Calculated properties

crystal, space group, method, intrinsic resistivity at 300 K [μΩ-cm]
perovskite-type ScRh3B, -, r²SCAN, 27.8
CoTe2, P-3m1, r²SCAN, 26.6
PtTeSe, No. 164, r²SCAN, 110.1
YPdPt2, P4/mmm, r²SCAN, 12.8